Relaxed structures from a DFT study of an N vacancy near the interface of Si3N4 on Si(111)

They can include metastable forms and reference structures, such as a clean host or a free molecule. Learned potentials proposed many of the starting structures, and made any amorphous part.

A periodic cell (H25N82Si172, charge -1), relaxed in r2SCAN:
279
Lattice="11.5491 0 0 0 13.3358 0 -0.9832 0.6514 26.3475" pbc="T T T"
Si 7.434 6.507 0.429
Si 11.138 6.695 0.442
Si 1.614 3.393 0.484
Si 3.609 6.928 0.586
Si 11.233 0.32 0.738
Si 5.279 3.607 0.693
Si 1.786 10.191 0.658
Si 5.69 10.214 0.705
Si 3.504 0.194 0.775
Si 9.315 10.253 0.923
Si 9.342 3.394 0.993
Si 7.501 0.2 1.135
Si 1.629 5.7 1.177
Si 11.309 9.015 1.255
Si 7.472 8.864 1.386
Si 5.446 5.771 1.518
Si 3.681 9.113 1.463
Si 1.579 12.408 1.497
Si 5.475 12.416 1.542
Si 3.482 2.398 1.566
Si 7.255 2.489 1.606
Si 9.321 5.677 1.578
Si 11.321 2.428 1.721
Si 9.434 12.434 1.81
Si 1.635 5.736 3.664
Si 11.298 9.053 3.716
Si 7.424 9.018 3.792
Si 3.609 9.094 3.824
Si 3.523 2.431 3.908
Si 7.352 2.452 3.949
Si 5.488 5.785 3.881
Si 9.324 5.752 3.918
Si 1.606 12.432 3.869
Si 5.46 12.444 3.887
Si 11.276 2.428 4.033
Si 9.399 12.429 4.091
Si 1.66 7.95 4.548
Si 3.53 4.668 4.619
Si 9.371 7.985 4.621
Si 3.543 11.312 4.628
Si 7.393 11.286 4.612
Si 1.638 1.298 4.748
Si 5.438 1.324 4.712
Si 7.387 4.665 4.709
Si 11.284 4.681 4.667
Si 5.496 7.993 4.678
Si 11.305 11.248 4.694
Si 9.3 1.346 4.76
Si 3.528 4.669 7.002
Si 11.241 4.685 7.039
Si 1.644 7.976 6.951
Si 5.47 8.01 7.031
Si 9.334 7.992 6.985
Si 3.541 11.33 6.978
Si 7.367 11.332 6.987
Si 11.272 11.325 7.033
Si 1.625 1.327 7.092
Si 5.433 1.339 7.062
Si 9.286 1.341 7.111
Si 7.387 4.671 7.051
Si 9.309 10.222 7.715
Si 1.602 3.573 7.842
Si 5.456 3.575 7.837
Si -0.284 6.907 7.805
Si 3.553 6.872 7.809
Si 7.387 6.895 7.795
Si 1.637 10.208 7.759
Si 5.45 10.239 7.814
Si 3.534 13.519 7.844
Si 7.332 0.22 7.857
Si 11.239 0.232 7.857
Si 9.303 3.565 7.87
Si 9.296 10.244 10.034
Si 7.354 6.895 10.144
Si 1.619 10.258 10.093
Si -0.328 0.281 10.23
Si 1.575 3.587 10.213
Si 5.471 3.585 10.211
Si 9.262 3.557 10.242
Si -0.294 6.929 10.171
Si 3.564 6.86 10.18
Si 5.438 10.252 10.18
Si 3.517 13.514 10.193
Si 7.297 13.582 10.238
Si 3.527 2.426 10.848
Si 7.396 9.13 10.844
Si -0.319 9.195 10.839
Si 9.263 12.45 10.81
Si 9.293 5.818 10.886
Si 3.496 9.097 10.862
Si 1.623 5.818 11.014
Si 1.58 12.446 11.009
Si -0.354 2.523 11.099
Si 7.328 2.458 11.142
Si 5.481 5.786 11.107
Si 5.392 12.43 11.123
Si 3.484 2.413 13.147
Si 9.185 12.545 13.098
Si 9.291 5.912 13.203
Si 3.416 9.122 13.178
Si 7.358 9.164 13.162
Si -0.354 9.333 13.161
Si 1.708 5.878 13.397
Si 1.524 12.509 13.396
Si -0.437 2.652 13.514
Si 7.246 2.478 13.598
Si 5.521 5.813 13.559
Si 5.297 12.393 13.559
Si 9.334 8.152 13.922
Si 5.395 8.156 13.973
Si 7.359 11.348 13.984
Si 9.228 1.287 14.141
Si 1.531 1.463 14.056
Si 3.579 4.534 14.114
Si 1.463 8.137 14.086
Si -0.516 11.574 14.106
Si -0.318 5.085 14.168
Si 5.222 1.287 14.347
Si 7.558 4.758 14.344
Si 3.314 11.17 14.25
H 7.603 11.143 15.443
N 9.694 8.264 15.646
N 5.439 8.706 15.614
N 9.328 0.645 15.663
N 3.515 3.884 15.709
N 1.829 1.552 15.773
N -0.581 5.872 15.81
N 1.077 8.346 15.854
N 3.05 10.41 15.877
N 8.072 4.827 16.035
N 4.677 1.178 16.08
H 9.368 9.127 16.073
H 6.215 8.339 16.16
H 1.51 0.751 16.324
H 7.897 1.913 16.308
Si 3.284 2.239 16.329
Si -0.418 7.586 16.336
H -0.346 3.104 16.481
Si 1.412 9.985 16.461
Si -0.252 11.713 16.471
N 7.001 2.285 16.637
Si 9.704 4.987 16.631
Si 4.374 9.539 16.654
N 10.285 3.378 16.811
Si 8.888 13.262 17.043
Si 7.088 3.906 17.223
Si 5.958 1.107 17.298
Si 4.034 4.373 17.296
N 7.1 12.982 17.281
N 9.804 11.759 17.444
H 3.304 7.569 17.512
N 0.775 12.729 17.536
N 5.634 4.592 17.551
H 8.227 7.796 17.565
H 3.602 12.417 17.634
H 2.007 5.407 17.707
N 5.289 10.527 17.711
N 3.747 8.439 17.797
N 3.255 2.859 17.913
H 0.266 13.549 17.865
Si 6.675 11.489 18.044
N 2.952 5.512 18.061
N -0.668 8.095 18.087
Si 9.708 2.635 18.221
N 9.598 5.748 18.179
N 1.232 10.177 18.203
N 9.497 0.938 18.341
Si 9.318 7.372 18.431
N 7.92 10.315 18.491
N 8.21 3.521 18.585
N 3.312 12.124 18.562
Si 1.662 11.803 18.724
H 10.168 5.312 18.895
N 5.159 1.385 18.997
Si 9.347 11.163 19.018
H 0.226 3.438 19.074
Si 0.159 9.224 19.124
Si 4.533 11.098 19.207
Si 4.493 8.32 19.316
N -0.549 2.864 19.379
N 6.188 8.075 19.367
H 7.42 1.041 19.5
Si 3.795 2.504 19.451
N 5.968 12.004 19.526
Si 7.405 9.223 19.66
Si 3.121 5.527 19.767
Si 8.784 0.614 19.854
H 1.673 1.653 19.92
N 8.531 7.744 20.014
N 10.411 10.127 19.981
Si 7.831 4.111 20.118
Si 5.63 13.545 20.147
N 3.768 7.069 20.179
N 8.696 12.277 20.206
N 4.104 4.106 20.28
N 6.667 5.37 20.284
N 4.171 9.756 20.284
N 2.464 1.934 20.496
Si 6.885 6.974 20.466
N 1.183 8.9 20.495
N 1.558 11.918 20.454
N 1.58 6.058 20.562
H 9.131 7.858 20.839
Si 10.425 3.124 20.942
N 9.31 4.465 20.915
Si 2.269 7.623 20.887
N 9.242 1.764 21.102
N 6.813 3.169 21.192
Si 5.559 4.362 21.205
N 7.24 9.916 21.192
N 4.415 12.952 21.266
Si 1.398 10.455 21.408
N 6.67 0.563 21.538
Si 7.76 11.559 21.638
Si 2.819 12.475 21.624
N 0.347 3.888 21.777
Si 10.246 10.13 21.757
Si 7.683 1.904 21.926
Si 0.673 5.549 21.905
N 6.567 7.337 22.13
Si 3.814 9.6 22.054
Si 2.103 1.918 22.205
N 2.81 8.195 22.424
N 2.792 10.895 22.357
Si 9.447 5.005 22.499
N -0.839 6.202 22.487
Si 6.651 8.961 22.533
N 0.166 10.482 22.53
N 9.135 11.191 22.556
Si 5.542 13.111 22.561
N 9.643 8.719 22.733
N 5.225 4.956 22.845
N 2.46 13.637 22.779
N 6.558 11.854 22.997
N 5.127 9.513 23.077
N 0.628 1.894 23.19
N 3.36 2.67 23.24
H 2.576 5.437 23.165
N 8.075 5.482 23.301
N 1.663 5.865 23.315
N 9.977 3.619 23.428
Si 6.479 6.094 23.366
Si 0.118 3.499 23.481
N 7.854 1.886 23.635
Si 10.497 7.479 23.618
Si 1.984 7.527 23.795
Si 8.932 9.949 23.758
Si 3.339 1.055 24.025
Si 4.422 3.837 23.983
N 5.012 13.904 23.991
N 0.437 8.217 24.117
N 7.334 9.521 24.074
Si 5.981 10.632 24.068
Si 0.206 9.959 24.174
Si 6.399 1.529 24.535
Si 9.143 2.664 24.583
Si 0.617 1.694 24.9
N 5.636 2.981 24.858
N 10.185 10.197 24.89
Si 8.371 5.693 24.98
H 3.91 7.944 24.985
H 2.06 11.173 24.982
N 6.745 6.441 25.132
N 9.694 6.874 25.103
N 0.661 3.472 25.159
H 6.313 3.661 25.203
N 2.962 7.645 25.196
H 4.979 12.246 25.201
H 3.363 5.543 25.3
N 1.151 10.834 25.273
H 10.148 11.126 25.291
N 2.197 0.982 25.383
N 10.37 1.463 25.356
N 3.892 4.682 25.37
N 5.08 11.243 25.368
N 8.539 4.029 25.592
H 7.701 13.342 25.606
H 8.139 11.301 25.836
N 7.106 0.788 25.855

A periodic cell (H25N82Si172, net moment 1 μB), relaxed in r2SCAN:
279
Lattice="11.5491 0 0 0 13.3358 0 -0.9832 0.6514 26.3475" pbc="T T T"
Si 1.605 3.399 0.501
Si 7.42 6.521 0.453
Si 11.134 6.701 0.455
Si 3.607 6.942 0.557
Si 1.779 10.198 0.63
Si 11.212 0.325 0.737
Si 5.265 3.61 0.703
Si 5.68 10.221 0.708
Si 3.483 0.195 0.762
Si 9.314 10.25 0.917
Si 9.335 3.4 1.003
Si 7.478 0.191 1.149
Si 1.634 5.704 1.175
Si 11.312 9.016 1.25
Si 7.468 8.869 1.386
Si 3.673 9.116 1.447
Si 5.433 5.775 1.522
Si 1.565 12.405 1.489
Si 3.479 2.388 1.575
Si 7.25 2.485 1.615
Si 9.317 5.681 1.59
Si 5.454 12.415 1.554
Si 11.315 2.425 1.729
Si 9.423 12.43 1.806
Si 1.663 5.706 3.667
Si 11.319 9.026 3.713
Si 7.443 8.993 3.792
Si 3.626 9.067 3.814
Si 3.55 2.391 3.923
Si 9.346 5.725 3.93
Si 5.504 5.758 3.885
Si 1.624 12.402 3.866
Si 5.475 12.414 3.899
Si 7.374 2.421 3.96
Si 11.298 2.395 4.041
Si 9.42 12.399 4.088
Si 1.684 7.92 4.543
Si 3.557 4.628 4.628
Si 9.393 7.962 4.623
Si 3.561 11.279 4.63
Si 7.416 11.256 4.614
Si 5.471 1.285 4.74
Si 7.41 4.635 4.713
Si 11.311 4.648 4.665
Si 5.516 7.966 4.674
Si 11.326 11.217 4.694
Si 1.661 1.26 4.757
Si 9.324 1.311 4.766
Si 1.687 7.925 6.946
Si -0.262 4.631 7.037
Si 3.58 4.605 7.013
Si 5.512 7.963 7.029
Si 9.376 7.951 6.99
Si -0.235 11.273 7.037
Si 3.583 11.278 6.98
Si 7.412 11.28 6.992
Si 1.67 1.267 7.106
Si 5.496 1.273 7.1
Si 9.336 1.284 7.118
Si 7.435 4.623 7.056
Si 9.353 10.179 7.733
Si 1.647 3.513 7.843
Si 3.599 6.813 7.797
Si 7.432 6.848 7.795
Si -0.241 6.854 7.793
Si 1.682 10.153 7.757
Si 5.496 10.188 7.815
Si 5.52 3.513 7.855
Si 9.352 3.507 7.867
Si -0.267 13.507 7.873
Si 3.583 13.458 7.862
Si 7.408 13.485 7.899
Si 7.418 6.834 10.144
Si 1.688 10.185 10.09
Si 9.359 10.18 10.059
Si 1.638 3.512 10.214
Si 5.558 3.505 10.234
Si 9.341 3.484 10.241
Si 3.627 6.781 10.163
Si -0.235 6.854 10.154
Si 5.503 10.185 10.181
Si 3.587 13.436 10.216
Si -0.263 13.534 10.251
Si 7.412 13.47 10.301
Si 3.6 2.357 10.834
Si 3.567 9.014 10.847
Si -0.251 9.119 10.818
Si 9.356 5.744 10.877
Si 7.455 9.065 10.861
Si 1.681 5.747 10.991
Si 9.384 12.344 10.959
Si 1.64 12.365 11.024
Si -0.286 2.441 11.11
Si 5.55 5.716 11.096
Si 5.476 12.356 11.141
Si 7.434 2.353 11.152
Si 3.6 2.361 13.125
Si -0.263 9.171 13.133
Si 9.372 5.811 13.192
Si 3.504 9.015 13.158
Si 7.422 9.084 13.181
Si 9.486 12.286 13.291
Si 1.777 5.773 13.364
Si 1.67 12.424 13.408
Si -0.309 2.564 13.533
Si 5.61 5.724 13.535
Si 7.442 2.317 13.611
Si 5.456 12.311 13.573
Si 9.393 8.054 13.899
Si 1.664 1.382 14.037
Si 5.471 8.063 14.007
Si 3.656 4.488 14.082
Si 1.55 8.008 14.065
Si 7.509 11.247 14.057
Si 9.488 1.094 14.249
Si -0.243 5.005 14.19
Si 3.469 11.094 14.179
Si 5.301 1.214 14.333
Si 7.646 4.657 14.332
Si -0.025 11.229 14.531
H 7.64 11.02 15.53
N 9.732 8.191 15.617
N 1.916 1.528 15.75
N 3.531 3.915 15.693
N 5.444 8.592 15.655
H 7.096 2.144 15.792
N -0.529 5.819 15.812
N 1.131 8.268 15.824
N 3.111 10.378 15.797
N 9.731 0.425 15.858
N 8.094 4.799 16.031
H 9.391 9.053 16.032
N 4.745 1.253 16.059
H 6.161 8.173 16.244
Si 1.434 9.977 16.211
H 1.569 0.77 16.343
Si 3.324 2.283 16.311
Si -0.38 7.542 16.325
Si 10.856 12.502 16.498
H -0.311 3.136 16.643
Si 9.723 4.983 16.631
Si 4.381 9.507 16.635
N 7.139 2.244 16.807
N 10.276 3.37 16.859
Si 8.698 13.44 17.19
Si 7.104 3.94 17.263
Si 4.031 4.423 17.281
N 6.998 13.03 17.263
Si 5.906 1.163 17.367
N 5.638 4.633 17.51
H 3.261 7.595 17.52
H 8.202 7.855 17.535
H 3.527 12.354 17.487
N 9.629 11.952 17.577
N 0.635 13.025 17.58
H 2 5.454 17.67
N 5.249 10.546 17.677
N 3.683 8.479 17.798
N 3.252 2.905 17.892
N 0.957 10.391 17.881
H 0.395 0.587 17.997
N 2.938 5.553 18.044
N 10.869 8.111 18.044
Si 6.616 11.509 18.03
N 9.588 5.79 18.15
Si 9.65 2.717 18.297
N 9.38 1.05 18.448
Si 9.293 7.415 18.396
N 3.212 12.13 18.427
N 7.863 10.365 18.506
N 8.169 3.61 18.643
Si 1.535 11.927 18.594
H 10.136 5.374 18.895
N 5.115 1.448 19.007
Si 0.097 9.343 18.976
Si 4.446 11.15 19.145
Si 9.256 11.242 19.071
H 0.153 3.527 19.172
Si 4.451 8.37 19.31
N -0.594 2.9 19.445
N 6.144 8.111 19.361
H 7.328 1.079 19.54
Si 3.746 2.567 19.452
N 5.872 12.071 19.47
Si 7.359 9.257 19.658
Si 3.073 5.585 19.756
Si 8.688 0.674 19.948
H 1.603 1.77 19.902
N 10.362 10.184 19.945
N 8.494 7.777 19.988
Si 7.786 4.18 20.174
N 3.715 7.124 20.168
N 4.132 9.817 20.249
Si 5.586 13.597 20.151
N 4.056 4.165 20.278
N 6.604 5.419 20.29
N 1.204 9.028 20.288
N 8.591 12.331 20.27
N 1.5 11.979 20.35
N 2.413 1.99 20.478
N 1.512 6.123 20.529
Si 6.841 7.017 20.468
Si 2.196 7.706 20.812
H 9.097 7.883 20.811
N 9.278 4.525 20.939
Si 10.372 3.161 21.017
N 9.167 1.817 21.166
N 6.765 3.241 21.234
Si 5.5 4.419 21.225
N 7.19 9.942 21.191
N 4.36 12.998 21.24
Si 1.354 10.516 21.307
N 6.576 0.652 21.556
Si 2.751 12.546 21.559
Si 10.21 10.125 21.736
Si 7.727 11.561 21.676
N 0.341 3.923 21.796
Si 0.661 5.588 21.905
Si 7.604 1.965 21.975
Si 3.755 9.673 22.013
N 6.525 7.366 22.136
Si 2.043 1.98 22.194
N 2.729 10.97 22.276
N 2.704 8.292 22.36
Si 9.418 5.052 22.524
N 10.701 6.219 22.519
Si 6.588 8.991 22.527
N 0.149 10.454 22.468
N 9.114 11.187 22.557
Si 5.476 13.148 22.552
N 9.608 8.718 22.725
N 2.399 13.688 22.736
N 5.176 5 22.869
N 6.516 11.898 22.983
H 2.604 5.511 23.108
N 5.062 9.565 23.053
N 0.575 1.927 23.192
N 3.311 2.706 23.236
N 8.044 5.52 23.318
N 1.682 5.91 23.285
N 9.943 3.63 23.409
Si 6.446 6.128 23.386
Si 0.092 3.536 23.5
Si 10.476 7.5 23.635
N 7.799 1.914 23.672
Si 1.966 7.574 23.764
Si 8.901 9.946 23.753
Si 3.276 1.079 24.003
Si 4.373 3.862 23.996
N 4.945 13.918 23.992
N 0.416 8.239 24.115
N 7.285 9.552 24.057
Si 0.19 9.979 24.138
Si 5.936 10.668 24.056
Si 6.337 1.533 24.556
Si 9.11 2.684 24.588
Si 0.572 1.711 24.898
N 5.584 2.993 24.868
N 10.169 10.204 24.866
H 2.028 11.226 24.946
Si 8.344 5.72 25
H 3.901 8.005 24.957
N 9.672 6.896 25.116
N 0.628 3.493 25.171
H 6.269 3.668 25.207
N 6.72 6.468 25.15
N 2.958 7.686 25.16
N 1.13 10.86 25.238
H 4.94 12.268 25.211
H 3.329 5.562 25.32
H 10.126 11.13 25.273
N 2.151 0.992 25.37
N 10.334 1.479 25.356
N 3.853 4.698 25.389
N 5.053 11.265 25.369
N 8.528 4.052 25.599
H 7.649 13.329 25.599
H 8.134 11.294 25.83
N 7.041 0.76 25.858

A periodic cell (H25N82Si172, charge +1), relaxed in r2SCAN:
279
Lattice="11.5491 0 0 0 13.3358 0 -0.9832 0.6514 26.3475" pbc="T T T"
Si 1.607 3.393 0.502
Si 7.421 6.519 0.452
Si 11.138 6.696 0.46
Si 3.609 6.935 0.574
Si 1.78 10.194 0.647
Si 11.215 0.32 0.741
Si 5.271 3.605 0.706
Si 5.686 10.214 0.711
Si 3.489 0.188 0.762
Si 9.318 10.244 0.925
Si 9.339 3.398 0.996
Si 7.482 0.186 1.151
Si 1.636 5.697 1.181
Si 11.316 9.009 1.266
Si 7.472 8.864 1.392
Si 5.439 5.768 1.527
Si 3.679 9.112 1.456
Si 1.57 12.403 1.494
Si 3.482 2.384 1.572
Si 7.258 2.48 1.613
Si 9.319 5.677 1.588
Si 5.46 12.407 1.558
Si 11.317 2.423 1.728
Si 9.427 12.425 1.811
Si 1.668 5.703 3.673
Si 11.328 9.024 3.725
Si 7.451 8.99 3.8
Si 3.635 9.064 3.822
Si 3.556 2.39 3.92
Si 9.353 5.722 3.931
Si 5.513 5.755 3.891
Si 1.633 12.401 3.872
Si 5.484 12.408 3.905
Si 7.383 2.42 3.958
Si 11.303 2.395 4.043
Si 9.428 12.396 4.095
Si 1.693 7.917 4.549
Si 3.565 4.626 4.631
Si 9.402 7.957 4.627
Si 3.569 11.275 4.635
Si 7.425 11.251 4.624
Si 5.476 1.285 4.73
Si 7.418 4.632 4.715
Si 11.316 4.647 4.67
Si 5.525 7.962 4.68
Si 11.336 11.215 4.702
Si 1.668 1.26 4.755
Si 9.331 1.309 4.768
Si -0.253 4.632 7.044
Si 3.589 4.605 7.018
Si 1.699 7.922 6.953
Si 9.388 7.947 6.994
Si 5.523 7.959 7.036
Si -0.22 11.27 7.047
Si 3.594 11.274 6.987
Si 7.426 11.274 7.005
Si 1.679 1.269 7.103
Si 5.499 1.277 7.086
Si 9.345 1.283 7.122
Si 7.445 4.62 7.059
Si 9.372 10.17 7.746
Si 1.656 3.513 7.847
Si 3.61 6.813 7.805
Si 7.446 6.845 7.798
Si -0.229 6.855 7.802
Si 1.698 10.148 7.771
Si 5.506 10.183 7.824
Si 5.529 3.511 7.854
Si 9.362 3.507 7.872
Si -0.253 13.508 7.872
Si 3.592 13.458 7.853
Si 7.405 13.489 7.884
Si 7.436 6.829 10.147
Si 1.71 10.18 10.109
Si 9.386 10.171 10.077
Si 1.649 3.513 10.219
Si 5.567 3.501 10.234
Si 9.351 3.484 10.247
Si 3.64 6.779 10.173
Si -0.219 6.856 10.166
Si 5.517 10.178 10.193
Si 3.598 13.439 10.203
Si -0.246 13.538 10.25
Si 7.396 13.482 10.277
Si 3.61 2.354 10.834
Si 9.374 5.744 10.888
Si 3.587 9.005 10.878
Si -0.218 9.115 10.86
Si 7.475 9.059 10.864
Si 9.369 12.365 10.892
Si 1.694 5.745 11.001
Si 1.664 12.367 11.021
Si -0.275 2.443 11.114
Si 5.565 5.711 11.09
Si 5.473 12.353 11.139
Si 7.443 2.354 11.156
Si 3.599 2.349 13.126
Si 9.393 5.806 13.205
Si 3.548 8.996 13.203
Si 7.465 9.079 13.185
Si -0.219 9.168 13.193
Si 9.378 12.368 13.204
Si 1.79 5.781 13.377
Si 1.629 12.416 13.411
Si -0.301 2.563 13.537
Si 5.628 5.698 13.524
Si 7.443 2.321 13.621
Si 5.407 12.305 13.579
Si 9.433 8.043 13.923
Si 5.539 8.023 14.008
Si 7.467 11.252 14.042
Si 1.664 1.378 14.052
Si 3.661 4.479 14.074
Si 1.601 8.008 14.131
Si -0.222 4.997 14.205
Si 3.419 11.067 14.219
Si -0.303 11.347 14.218
Si 9.484 1.113 14.256
Si 5.298 1.21 14.339
Si 7.66 4.652 14.332
H 7.657 11.049 15.513
N 9.804 8.202 15.642
N 3.551 3.904 15.687
N 5.606 8.503 15.698
N 1.921 1.52 15.767
H 7.103 2.145 15.784
N -0.507 5.809 15.837
N 3.23 10.275 15.849
N 9.781 13.689 15.832
N 1.226 8.194 15.929
N 8.111 4.798 16.031
H 9.516 9.096 16.03
N 4.753 1.24 16.073
H 6.405 8.153 16.22
Si 3.332 2.279 16.317
H 1.585 0.749 16.351
Si -0.344 7.518 16.371
Si 10.871 12.364 16.43
H -0.299 3.12 16.647
Si 9.736 4.968 16.636
Si 4.604 9.513 16.587
N 7.15 2.25 16.797
Si 2.07 9.411 16.821
N 10.286 3.353 16.86
Si 8.758 13.407 17.18
Si 7.122 3.939 17.258
Si 4.058 4.423 17.266
N 7.042 13.03 17.255
Si 5.93 1.165 17.365
N 5.661 4.648 17.501
H 3.432 7.528 17.456
H 8.211 7.846 17.512
H 3.561 12.4 17.477
N 0.657 12.886 17.513
H 2.045 5.478 17.623
N 9.661 11.906 17.573
N 3.552 8.535 17.693
N 5.327 10.52 17.714
N 3.26 2.926 17.892
H 0.34 13.755 17.948
N 2.98 5.597 18.005
N 1.087 10.259 17.966
Si 6.678 11.526 18.044
N -0.676 8.084 18.088
N 9.582 5.774 18.156
Si 9.663 2.702 18.3
N 9.41 1.028 18.442
Si 9.281 7.396 18.395
N 3.247 12.111 18.399
N 7.891 10.353 18.507
N 8.178 3.592 18.643
Si 1.578 11.868 18.587
H 10.114 5.359 18.914
N 5.123 1.453 19.003
Si 0.085 9.296 19.047
Si 9.28 11.226 19.08
H 0.16 3.515 19.179
Si 4.487 11.185 19.157
N 6.096 8.119 19.308
Si 4.41 8.424 19.312
Si 3.75 2.574 19.449
H 7.339 1.063 19.526
N -0.589 2.892 19.453
N 5.907 12.093 19.461
Si 7.339 9.252 19.64
Si 3.079 5.586 19.733
Si 8.701 0.665 19.942
H 1.612 1.778 19.891
N 8.448 7.773 19.97
N 10.377 10.173 19.962
N 3.689 7.155 20.114
Si 7.791 4.175 20.17
N 4.099 9.849 20.227
Si 5.599 13.614 20.152
N 4.059 4.178 20.265
N 6.598 5.411 20.271
N 1.524 11.954 20.337
N 8.606 12.319 20.266
Si 6.795 7.012 20.44
N 1.183 8.99 20.356
N 2.422 1.989 20.471
N 1.533 6.098 20.536
Si 2.19 7.681 20.848
H 9.037 7.877 20.807
N 9.283 4.523 20.934
Si 10.374 3.154 21.025
N 9.167 1.81 21.159
N 6.77 3.241 21.233
Si 5.503 4.414 21.223
N 7.174 9.935 21.173
N 4.372 12.964 21.22
Si 1.35 10.515 21.329
N 6.575 0.656 21.555
Si 2.76 12.54 21.558
Si 7.731 11.547 21.673
N 0.353 3.905 21.8
Si 10.216 10.111 21.755
Si 0.672 5.568 21.916
Si 7.609 1.963 21.977
Si 3.746 9.671 22.033
N 6.497 7.364 22.11
Si 2.041 1.983 22.19
N 2.725 10.967 22.291
N 2.739 8.267 22.373
Si 9.42 5.049 22.521
N -0.835 6.206 22.519
Si 6.583 8.984 22.519
N 0.147 10.468 22.486
Si 5.481 13.139 22.547
N 9.109 11.166 22.556
N 9.614 8.702 22.72
N 2.409 13.689 22.722
N 5.176 4.997 22.862
N 5.067 9.576 23.04
N 6.527 11.894 22.976
H 2.618 5.505 23.117
N 0.575 1.91 23.192
N 3.312 2.703 23.231
N 8.048 5.534 23.308
N 1.695 5.906 23.287
N 9.939 3.617 23.393
Si 6.444 6.127 23.38
Si 0.089 3.518 23.503
Si 10.486 7.488 23.637
N 7.802 1.904 23.671
Si 1.977 7.564 23.782
Si 8.901 9.925 23.758
Si 3.279 1.075 23.999
Si 4.374 3.857 23.996
N 7.282 9.536 24.046
N 4.946 13.91 23.98
N 0.426 8.235 24.107
Si 5.946 10.667 24.056
Si 0.193 9.975 24.154
Si 6.339 1.524 24.555
Si 9.111 2.677 24.588
Si 0.573 1.699 24.901
N 5.586 2.985 24.86
N 10.166 10.184 24.868
Si 8.345 5.722 24.996
H 3.912 7.981 24.976
H 2.024 11.227 24.962
N 6.72 6.47 25.141
N 9.679 6.893 25.115
N 0.626 3.484 25.168
H 6.269 3.659 25.207
N 2.962 7.681 25.176
H 4.948 12.261 25.214
H 3.325 5.551 25.325
N 1.128 10.855 25.253
H 10.116 11.102 25.293
N 2.156 0.982 25.366
N 10.334 1.473 25.356
N 3.859 4.693 25.389
N 5.063 11.258 25.369
N 8.531 4.052 25.588
H 7.657 13.326 25.601
H 8.139 11.281 25.834
N 7.039 0.75 25.857
